r²SCAN ΔSCF on r²SCAN+rVV10 geometries run on bare GaN(10-10), B atom (bonded to 3 F, and to N of the surface) of intact adsorbed BF3, coverage 1.01 per nm² (remark: its lab check passed, but had no case like this; partly dissociated, with a bond stretched by over 18%) finished: B 1s BE (vs. E_vac of the adsorbate-free surface, one-point calibration to experiment) = 198.29 eV